First-principles data

With DFT-r2SCAN, we obtain for a neutral O vacancy (next to 1 Hf and 2 Zr) in HfTiZr2O8 [C222] (36-atom cell, from the pure elements) (remark: doubtful: it includes the strain energy of another functional's geometry) an energy of formation of 6.7 eV.
With optB88-vdW, we obtain for a neutral Hg-on-Zn antisite in HgZnTe2 [P63mc] (32-atom cell, from the pure elements) (remark: doubtful: it includes the strain energy of another functional's geometry) an energy of formation of 1.0 eV.
Calculations on a neutral missing Si atom (site 4 of 6) in Si₆C₅Ge [P1] (36-atom host supercell, chemical potentials taken from the elemental phases) with DFT-PBE (remark: doubtful: it includes the strain energy of another functional's geometry) yield an energy of formation of 4.0 eV.
With DFT-PBEsol, we obtain for a neutral missing Al atom in Al₂AsSb [P-4m2] (32-atom host supercell, chemical potentials taken from the elemental phases) an energy of formation of 2.8 eV.
Calculations on a neutral O vacancy (site 1 of 4) in YNbO4 [P21] (24-atom cell, from the pure elements) with DFT-PBEsol yield an energy of formation of 5.4 eV.
With DFT-PBEsol, we obtain for a neutral H interstitial in ZrNbW2N4 [Pmm2] (32-atom cell, from the pure elements) an energy of formation of 1.4 eV.
Calculations on a neutral Ta-on-Nb antisite defect in TaNb₂CN₂ [Immm] (30-atom host supercell, chemical potentials taken from the elemental phases) with MACE-MPA-0 (machine-learned potential) yield an energy of formation of -0.2 eV.
Calculations on a neutral missing O atom (site 5 of 5) in Cd₂SiMoO₇ [Cm] (33-atom host supercell, chemical potentials taken from the elemental phases) with DFT-r2SCAN (remark: doubtful: it includes the strain energy of another functional's geometry) yield an energy of formation of 4.4 eV.